crystal	space group	theory	remark	formation enthalpy [eV atom⁻¹]
CdLiKTe2	I-4m2	DFT-PBEsol	-	-0.8
B2CTe	I-42d	DFT-PBEsol	-	0.4
Nb4Se7S	R3m	r²SCAN+D3(BJ)-ATM	-	-1.0
Ca2ScSe3	Immm	PET-OMAD-S (machine-learned potential)	-	-1.9
Lu2MnCo2	Immm	DFT-HSE06	doubtful: it relaxed to a cell whose proportions differ from the given one's by over 8%	-0.2
B3As2Sb	P3m1	PET-OMat-S (machine-learned potential)	-	0.2
Ta2ZrVGe2	I4mm	DFT-PBEsol	-	-0.4
InGaS2	P21/m	DFT-HSE06	-	-0.6
CdLiCsS2	I-4m2	DFT-r2SCAN	-	-1.3
SnW2Se5Te	Cm	DFT (LDA)	doubtful: it includes the strain energy of another functional's geometry	-0.3
MoTi3C3N	Amm2	OFR2	doubtful: it includes the strain energy of another functional's geometry	-1.1
Sr6TiO8	Fm-3m	DFT-PBEsol	-	-2.9